DFT results

Q: What does PET-OMAD-S (machine-learned potential) give for CuAgGeS$_{3}$ (P1)?
A: The ΔH$_{f}$ is -0.29 eV per atom.

Task: estimate the PET-OMat-S (machine-learned potential) result for NiAuIn4 (P4/mmm).
Answer: K$_{0}$ 60 GPa

Q: What does HSE give for the MgY$_{2}$F$_{8}$(010) surface (C2/m) (d$_{slab}$ = 10.5 Å)?
A: The computed direct band gap is 8.258 eV.

Task: estimate the vdW-DF result for the point defect $\mathrm{Al_{C}}$ (site 1 of 2) in SrZnC$_{2}$N$_{4}$ (P2$_{1}$/m) (1-in-8 replacement) (remark: doubtful: it includes the strain energy of another functional's geometry).
Answer: ΔE$_{sub}$ 2.41 eV

Q: What does HSE give for Ba$_{2}$Pt$_{2}$Al (R$\bar{3}$m)?
A: The electronic DOS in a window of about ±0.2 eV centered on the Fermi energy is 0.587 states/eV per atom.

Task: estimate the r²SCAN result for K$_{3}$Ta$_{2}$PbO$_{9}$ (P$\bar{3}$m1).
Answer: electronic DOS in a window of about ±0.4 eV centered on the Fermi energy 0.455 states/eV per atom

Task: estimate the HSE result for the point defect $\mathrm{Nb_{Sn}}$ (next to 4 S and 2 Te) in a sheet of Sn$_{2}$S$_{3}$Te (1-in-12 replacement).
Answer: computed maximum bandgap in the neighbourhood of the Fermi energy 0.803 eV and computed HOMO-LUMO gap 0.000 eV

Q: What does GGA-PBEsol give for the neutral point defect $\mathrm{V_{Zr}}$ in Zr$_{2}$Fe$_{3}$Ge (P6$_{3}$/mmc) (36 atoms/cell)?
A: The electronic DOS in a window of about ±0.4 eV centered on the Fermi energy is 0.712 states/eV per atom, the DOS spin polarization near E$_{F}$ is -11.02 %, the net spin magnetisation per cell is 24.11 μ_B and the maximum local spin moment is 1.657 μ_B.

Q: What does MS1 give for the Ir$_{3}$InAl$_{2}$(110) surface (P4/mmm) (d$_{slab}$ = 8.4 Å) (remark: doubtful: it includes the strain energy of another functional's geometry)?
A: The specific surface energy is 2.16 J m⁻².

Q: What does MACE-MPA-0 (machine-learned potential) give for the point defect $\mathrm{Li_{Zn}}$ (site 1 of 2) in MgCdZn$_{4}$O$_{6}$ (P3) (1-in-12 replacement)?
A: The ΔE$_{sub}$ is -0.35 eV.

Task: estimate the GGA-PBEsol result for Si6CSn2Ge3 (C2).
Answer: ΔH$_{f}$ 0.17 eV per atom

Task: estimate the PET-OMAD-S (machine-learned potential) result for As substituting for Si in Mg2Si (Pnma) (1 in 16).
Answer: ΔE$_{sub}$ -1.22 eV

Q: What does PET-MAD-S 1.6 (machine-learned potential) give for the barium hexafluorostannate(001) surface (Fm$\bar{3}$m) (d$_{slab}$ = 13.6 Å)?
A: The specific surface energy is 0.26 J m⁻².

Q: What does PET-OMat-S (machine-learned potential) give for the Ag$_{4}$Cu(001) surface (C2/c) (d$_{slab}$ = 6.9 Å)?
A: The specific surface energy is 0.77 J m⁻².

Q: What does r²SCAN give for the point defect $\mathrm{Si_{Ga}}$ (8-fold site) in Y$_{3}$Ir$_{2}$Ga$_{9}$ (C2/m) (1-in-18 replacement)?
A: The ΔE$_{sub}$ is 0.33 eV.

Task: estimate the r²SCAN result for the point defect $\mathrm{W_{V}}$ in zircon scandium orthovanadate (1-in-6 replacement).
Answer: lattice parameter a 6.791 Å, c-axis lattice parameter 6.209 Å, ⟨d$_{NN}$⟩ (dopant site, 4-fold coordination) 1.765 Å and lattice volume change on a per-atom basis 1.828 %